Task: estimate the rVV10 result for ordered Ge0.4Sn0.6S0.8Se1.2 [P3m1].
Answer: softest optical mode frequency at q = 0 (negative if unstable) 13.07 cm^-1

Task: estimate the hybrid DFT (HSE06) result for rhombohedral bismuth ferrite [R3c] (+2% biaxial strain in the (10-10) plane).
Answer: softest optical mode frequency at q = 0 (negative if unstable) 62.66 cm^-1

Task: estimate the DFT (r2SCAN) result for ordered InP0.5Sb0.5 [P3m1].
Answer: softest optical mode frequency at q = 0 (negative if unstable) 29.13 cm^-1

Q: What does SevenNet-0+D3(BJ) (machine-learned potential) give for Pb3SrNb2O9 [P-3m1]?
A: The softest optical mode frequency at q = 0 (negative if unstable) is -158.7 cm^-1.

Task: estimate the hybrid DFT (HSE06) result for NiSi2 (nickel disilicide) [Fm-3m] (+3.6% biaxial strain in the (111) plane).
Answer: softest optical mode frequency at q = 0 (negative if unstable) 260.3 cm^-1

Q: What does DFT (r2SCAN) give for Al4BP5 [I-4m2]?
A: The softest optical mode frequency at q = 0 (negative if unstable) is 107.2 cm^-1, the lattice thermal conductivity (κxx + κyy + κzz)/3 at room temperature is 36.02 W m-1 K-1, the κL (⊥ c, 300 K) is 38.85 W m-1 K-1 and the mean phonon thermal conductivity κph at room temperature, excluding phonon-isotope scattering is 36.16 W m-1 K-1.

Task: estimate the SevenNet-0 (machine-learned potential) result for AlCu2BS4 [I-4] (+1.6% biaxial strain in the (001) plane).
Answer: softest optical mode frequency at q = 0 (negative if unstable) 80.15 cm^-1

Task: estimate the DFT-PBEsol result for Mn2SrBa2O8 [R-3m] (-1.5% biaxial strain in the (0001) plane).
Answer: softest optical mode frequency at q = 0 (negative if unstable) -61.50 cm^-1

Task: estimate the r2SCAN+D3(BJ) result for H5NBr2 [Imm2] (at 6 GPa).
Answer: softest optical mode frequency at q = 0 (negative if unstable) 101.8 cm^-1

Task: estimate the MACE-MPA-0 (machine-learned potential) result for β-tungsten (-1.2% biaxial strain in the (110) plane).
Answer: softest optical mode frequency at q = 0 (negative if unstable) 77.60 cm^-1

Task: estimate the DFT (r2SCAN) result for Sn8PtHg3 [Pm-3m].
Answer: softest optical mode frequency at q = 0 (negative if unstable) 25.85 cm^-1

Q: What does CHGNet 0.3.0 (machine-learned potential) give for CoAsS (cobalt sulfarsenide) [Pmn21] (+2.4% shear strain between [010] and [001])?
A: The softest optical mode frequency at q = 0 (negative if unstable) is 86.68 cm^-1.

Task: estimate the DFT (LDA) result for rocksalt lead selenide (+2.4% biaxial strain in the (110) plane).
Answer: softest optical mode frequency at q = 0 (negative if unstable) -38.09 cm^-1

Q: What does DFT-PBEsol give for Be3CdS2Te2 [Pm]?
A: The softest optical mode frequency at q = 0 (negative if unstable) is 56.16 cm^-1, the mean clamped-ion dielectric constant is 6.838 and the polarization-averaged long-wavelength refractive index is 2.615.

Task: estimate the SevenNet-l3i5 (machine-learned potential) result for ordered In0.25Ga0.75P0.25Sb0.5As0.25 [Pmm2] (-1% uniaxial strain along [001]).
Answer: softest optical mode frequency at q = 0 (negative if unstable) 56.43 cm^-1

Task: estimate the PET-MAD-S 1.6 (machine-learned potential) result for In6P3As2Sb [Pmm2].
Answer: softest optical mode frequency at q = 0 (negative if unstable) 36.81 cm^-1, lattice thermal conductivity (κxx + κyy + κzz)/3 at room temperature 14.85 W m-1 K-1 and mean phonon thermal conductivity κph at room temperature, excluding phonon-isotope scattering 14.90 W m-1 K-1